First-principles data

According to DFT-HSE06, an O vacancy with added H and F near the interface of amorphous Al2O3 on amorphous InGaZn4O7 (0.2 Å into the amorphous Al2O3 from interface 1) (remark: one site in one model; a metastable level; this method missed its lab check) has a transition level above valence band of amorphous InGaZn4O7 (+1/0) of 0.93 eV.